DFT results

ordered NiGe0.5Si0.5(010) slab [Pmc21], 11.2 Å thick layer
functional: PBEsol
mean nearest-neighbor separation: 2.281 angstrom
separation of the film's two opposite outermost atomic planes: 9.810 angstrom
shortest interatomic distance: 2.216 angstrom

Ga2In6SSe6Te, 2D form
functional: r²SCAN
mean nearest-neighbor separation: 2.568 angstrom
z_max − z_min of the atomic positions: 5.398 angstrom
lattice parameter a: 7.952 angstrom
unit-cell edge length b: 13.83 angstrom
average distance d_avg from S to the 3 nearest atoms: 2.458 angstrom
average distance d_avg from Te to the 3 nearest atoms: 2.733 angstrom

kagome iron germanide(10-10) slab, 11.5 Å thick layer
functional: PBE
mean nearest-neighbor separation: 2.442 angstrom
separation of the film's two opposite outermost atomic planes: 9.922 angstrom
shortest interatomic distance: 2.412 angstrom

θ-Al2Cu(101) slab, 7.6 Å thick layer
functional: PBE
mean nearest-neighbor separation: 2.514 angstrom
separation of the film's two opposite outermost atomic planes: 6.275 angstrom
shortest interatomic distance: 2.450 angstrom